scandium-doped wurtzite GaN (33.3% of cation sites), zero pressure, single Ga32Sc16N48 SQS realization, uniform (no nucleation or domain walls) switching through the layered hexagonal structure | LDA (remark: the same calculation in r2SCAN+rVV10 missed its lab check; real films switch at far lower fields) | intrinsic coercive field from the maximum slope of the switching path, forward 17.9 MV/cm | intrinsic switching field from the maximum slope of the energy path, backward 17.8 MV/cm
adsorbed atomic Ta on Al-terminated Al3Ta(101) (D0_22 structure), bulk-truncated surface, most stable termination | RPBE + transition-state theory with r2SCAN vibrations (remark: the same calculation in r2SCAN missed its lab check on pure metals' adatoms; its lowest form is Ta on Al's site plus Al adatom; a lower path may exist; this ideal face wouldn't be stable in equilibrium) | log10 of the defect diffusivity along [010] in cm²/s at 300 °C -14.6 | base-10 logarithm of the surface mass-transport coefficient δD in cm³ s⁻¹ in the [010] direction at 100 °C, stoichiometric material -31.2 | base-10 logarithm of the surface mass-transport coefficient δD in cm³ s⁻¹ in the [010] direction at 300 °C, stoichiometric material -24.1 | base-10 logarithm of the surface mass-transport coefficient δD in cm³ s⁻¹ in the [010] direction at 400 °C, stoichiometric material -22.1
reaction SiF* → F* + Si* on Ru/Si-terminated CsCl-type RuSi(110) | rev-vdW-DF2 (remark: not checked against measurements) | energy of reaction with all species adsorbed separately 0.93 eV
zinc- and zirconium-codoped wurtzite AlN, with 16.7% and 16.7% of cation sites occupied, respectively, (0001) film, -3% biaxial strain, one Al32Zn8Zr8N48 SQS | r²SCAN (remark: not checked against measurements) | longitudinal acoustic velocity along c (open circuit) 8.97 km s⁻¹
gaseous SnOBr2⁺, doublet, cation of: dibromooxotin | ωB97X-D3(BJ) | distance between the tin and oxygen atoms 1.935 Å | center-to-ligand Sn-Br separation 2.351 Å | ∠Br–Sn–Br 127 ° | angle Br-Sn-O 116 °
SiO2/4H-SiC stack with (0001) and (000-1) interfaces, Si atom (bonded to 1 H at 1.46 Å, 2 O at 1.63 to 1.67 Å and 1 C at 1.91 Å; bonded to the added H; 1.2 Å into the amorphous SiO2 from the interface at the C face (000-1) of 4H-SiC) at interstitial H (charge -1; 1.7 Å into the amorphous SiO2 from the interface at the C face (000-1) of 4H-SiC) in a stack | HSE06 (remark: one small model of the interface; atoms move off their sites) | silicon partial atomic charge (IAO scheme, ground state) 1.38 e
clean β-Si3N4(0001) surface, surface N atom (bonded to 2 Si, and to Al of the adsorbate; 0.3 Å below the adsorbate-free surface's top heavy atom) beside intact adsorbed AlCl3, adsorbed at a surface density of 0.67 × 10¹⁴ per cm² | PBEsol ΔSCF on r2SCAN+rVV10 geometries (remark: its lab check passed, but had no case like this; the surface is metastable, as it has a lower form; at best metastable, as a reacted form is lower) | N 1s BE (vs. E_vac of the adsorbate-free surface, one-point calibration to experiment) 403.10 eV | nitrogen 1s core-electron binding energy shift (ΔCEBE) from the same level in the substrate 0.28 eV
the gas-phase reaction [In(OSiMe3)3]2 → 2 In(OSiMe3)3 | a collision-limit estimate on r2SCAN-D4//PBE0-D3(BJ) (remark: not checked against measurements) | upper-bound log10 k(p→∞) at 200 °C, with k in s⁻¹ -5.9 | upper-bound log10 k(p→∞) at 300 °C, with k in s⁻¹ -0.9 | upper-bound log10 k(p→∞) at 400 °C, with k in s⁻¹ 2.6
SiO2(101) (α-cristobalite, 4.9 NH2/nm²), band of the antisymmetric N-H stretch of NH2 bonded to Si (4 modes per cell) at the reacting site after the step N-H* + HfCl4 → N-HfCl3* + HCl, slab model with a cell area of 1.6 nm² | HSE06-D3(BJ) (remark: not checked against measurements; one of several forms of this termination; the product may have lower forms) | IR intensity per cell with the field normal to the surface 16 km/mol
gas-phase DEA reaction InHFCl + e⁻ → InHCl + F⁻ | CCSD(T)//ωB97X-D3(BJ) (remark: not checked against measurements) | thermochemical reaction threshold ΔE(0 K) 1.50 eV
breaking of the silicon–oxygen bond of Si(OSiH3)2(OH)-OSiH3, a cluster mimicking SiO2, by the F⁻ anion with the NH4⁺ cation in water, associative mechanism, 3 additional explicit waters, preformed etchant complex at 1 mol/L | LC-ωPBE-D3(BJ)/SMD//B3LYP-D4 (remark: this method missed its lab check; the change with temperature is unreliable) | log10 of the pseudo-first-order Eyring rate constant per bond in s⁻¹ at 80 °C and 1 mol/L preassociated etchant 0.0
TaReSi in Ima2, #46, after r2SCAN structural relaxation, unit cell with c < a < b | r2SCAN + spin-orbit coupling | G/A (ballistic) across (001) 0.131 ×10¹⁵ S/m² | G/A (ballistic) across (100) 0.171 ×10¹⁵ S/m² | G/A (ballistic) across (010) 0.167 ×10¹⁵ S/m² | G/A (ballistic) across (110) 0.173 ×10¹⁵ S/m² | G/A (ballistic) across (101) 0.167 ×10¹⁵ S/m² | G/A (ballistic) across (011) 0.152 ×10¹⁵ S/m²
gas-phase dissociative electron attachment e⁻ + IrMeF → IrMe + F⁻ | ωB97M-V//ωB97X-D3(BJ) (remark: not checked against measurements; a ground state's spin is unsure) | thermochemical reaction threshold ΔE(0 K) 0.74 eV
c-silicon, nitrogen–germanium defect pair (N_Si–Ge_Si), charge -1, C3v symmetry, local vibrational mode: the only one, 2-fold degenerate | r²SCAN | mode frequency (harmonic) 683 cm^-1 | vibrational wavenumber in the harmonic approximation using a cell with 64 sites and a single k point 681 cm^-1 | harmonic wavenumber after ¹⁴N → ¹⁵N isotopic substitution at the defect N atom 665 cm^-1
aluminum- and phosphorus-doped TiO2 anatase (1 Al and 1 P in place of titanium in 16 formula units), relaxed to zero stress, lowest-energy configuration sampled, SG P1 | r2SCAN+rVV10 (remark: not checked against measurements) | shortest lattice parameter 3.714 Å | median cell edge length 3.795 Å | largest lattice constant 9.618 Å | V per formula unit 33.89 Å^3 | largest deviation of an atom from its ideal position 0.63 Å
wurtzite ZnO in P63mc, F on O's site next to a vacancy of Zn, charge 0, spin 1/2, about C1 symmetry, nucleus: O with 4 Zn at 1.95 to 1.99 Å, 3.01 Å from the atom with the most spin | HSE06 | ¹⁷O hyperfine coupling (A_xx + A_yy + A_zz)/3 -4.17 MHz | electron–nuclear dipolar coupling constant T for ¹⁷O (A∥ = A_iso + 2T) -5.98 MHz | ¹⁷O quadrupolar coupling constant C_Q -0.65 MHz | quadrupolar asymmetry parameter η_Q 0.40 | net unpaired spin inside the atomic Voronoi polyhedron 0.032 electrons | local s-channel spin population (PAW-sphere projection) 0.001 electrons
amorphous HfO2 with 6.7 OH per nm², reaction [C5H7O2]* + HfCp2Me2 → Me* + [C5H7O2]Hf(C5H5)2Me* (HfCp2Me2 = bis(cyclopentadienyl)dimethylhafnium) at a full inhibitor layer of acetylacetone (enol) (bound by Hacac + OH* → C5H7O2* + H2O; 3.3 per nm²), 1.19 nm² cell, gas at 10 Pa | transition-state theory on r2SCAN+rVV10 (remark: not checked against measurements; a higher saddle may lie on the way; a product has no bond to the surface, and might desorb; an unconfirmed saddle; one patch of a glass that a learned potential made; with estimated vibrations) | log k_b (base 10, backward reaction, s⁻¹) at 250 °C 0.2
gas-phase reaction BF3(NHMe2) → BF3 + HNMe2 | ωB97M-V//PBE0-D3(BJ) (remark: this method missed its lab check) | reaction enthalpy for bond cleavage at 298 K 118.4 kJ mol⁻¹ | Gibbs free energy of reaction at 298 K and 1 bar 68 kJ mol⁻¹ | Gibbs free energy of reaction at 500 K and 1 bar 34 kJ mol⁻¹ | Gibbs free energy of reaction at 700 K and 1 bar 0.0 kJ mol⁻¹
the gas-phase dissociative electron attachment e⁻ + InF2Cl → InF2 + Cl⁻ | r2SCAN-D4//ωB97X-D3(BJ) (remark: not checked against measurements) | thermochemical reaction threshold ΔE(0 K) -0.04 eV
reaction Ni(CH2CHCH2)(Cp)* → Ni(CH2CHCH2)* + (Cp)* on Al/Ni-terminated NiAl(110) precovered with 12.8 Al per nm², periodic surface cell of 0.94 square nanometres | RPBE//rev-vdW-DF2 (remark: DFT didn't follow the whole path) | activation barrier relative to the adsorbed reactant 0.60 eV | E_a,app (from the gas-phase reactant) 0.63 eV
the reaction Co(EtCp)2(g) + 3 AlH(CH3)2(g) → CoAl(s) + 2 Al(CH3)3(g) + 7/2 CH2CHCCH(g) + 7/2 H2(g) | r2SCAN+rVV10//rev-vdW-DF2 (remark: this method missed its lab check, putting depositions too far uphill) | electronic energy change of the reaction, ΔE 7.81 eV | Δ_rG at 200 °C, p_i = 1 bar for every gas 3.45 eV | Δ_rG at 300 °C, p_i = 1 bar for every gas 2.68 eV | Δ_rG at 400 °C, p_i = 1 bar for every gas 1.90 eV
low-density a-InGaZnO4 model with ρ = 5.53 g·cm⁻³, In atom (neighbours O at 2.03, 2.04, 2.06 and 2.09 Å; nearest metal Ga at 3.37 Å; 2.83 Å from the defect) at an O vacancy (charge +1; the missing O was bonded to 3 In and 1 Zn; nearest metals In at 1.9 Å, Zn at 2.2 Å, In at 2.5 Å, In at 2.8 Å and In at 2.9 Å) | r²SCAN (remark: not checked against measurements; a learned potential made the glass; this method's Ga and In couplings were 30 to 70% too small in two measured radicals; the isotropic part lacks core polarization; this form is never the stable one in HSE06) | Fermi contact term for ¹¹⁵In 223 MHz | principal value of A(¹¹⁵In) with the smallest magnitude 220 MHz | ¹¹⁵In hyperfine interaction along the principal axis of second-strongest coupling 221 MHz | strongest principal hyperfine coupling to the indium-115 nucleus 230 MHz
clean, flat (001) facet of MnP-structured IrSi with Si termination, as-cut d_12 = 0.79 Å, second layer (Si), 1x1 surface unit cell | LAK + Boltzmann transport (remark: the same calculation in r2SCAN missed its lab check on pure metals) | surface diffuseness 1 − p (0 = fully specular) 0.522 | current-direction-averaged slope of film resistivity versus inverse thickness per surface, thick-film limit 50.08 μΩ cm nm | excess resistivity × film thickness per surface, thick-film limit, for current flow along [010] 0.39 μΩ cm nm | excess resistivity × film thickness per surface, thick-film limit, for current flow along [100] 99.78 μΩ cm nm | diffuse scattering fraction 1 - p before relaxation (0 for specular scattering) 0.558 | excess resistivity × film thickness per surface, thick-film limit, assuming completely diffuse surface scattering 95.97 μΩ cm nm
monolayer MoSe2, etch step Cl2(g) → Cl (held as an anion, near the surface but with no covalent bond to it) + Cl (on 1 Se) (Cl2 breaking its Cl-Cl bond), in-plane supercell area: 1.51 nm2 | rev-vdW-DF2//r2SCAN+rVV10 (remark: not checked against measurements) | activation energy E_a, referenced to the adsorbed state 0.94 eV | transition-state energy vs. reactants at infinite separation 0.63 eV | energy barrier for the back reaction 0.23 eV